Computed values

Task: estimate the PBEsol result for Al3InTe4 (I-42m) (remark: doubtful: the cell and its end members may not have kept one structure).
Answer: mixing energy relative to InTe and AlTe in the I4/mcm structure 83.06 meV atom⁻¹